Computed values

DFT (PBEsol) run on La2Au3AgSi4 (space group P-4m2), neutral Ag-on-Au antisite (5-fold site), 30-atom cell, from the pure elements finished: defect formation energy = 0.90 eV
HSE06 hybrid DFT run on AlCrZrC (space group P-6m2, hexagonal), neutral Al vacancy (V_Al) (18-fold site), 32-atom supercell, elemental reference states (remark: doubtful: it includes the strain energy of another functional's geometry) finished: defect formation energy = 1.76 eV
r2SCAN meta-GGA run on Zn₄Y₃Mg (space group R-3m, rhombohedral), neutral Y on the Mg site (Y_Mg), 32-atom supercell, elemental reference states finished: defect formation energy = -0.13 eV
r²SCAN+D3(BJ)-ATM run on MoNb₂Ta₂Se₁₀ (space group R3m, rhombohedral), neutral Se vacancy (V_Se) (site 2 of 10), 45-atom supercell, elemental reference states (remark: doubtful: it includes the strain energy of another functional's geometry) finished: defect formation energy = 2.48 eV